DFT results

## platinum telluride PtTe (#84)
DFT-PBEsol results
ΔHf: -0.21 eV per atom

## rubidium sodium zinc oxide RbNaZnO2 (#15)
mBEEF results
remark: doubtful: it includes the strain energy of another functional's geometry
ΔHf: -1.52 eV per atom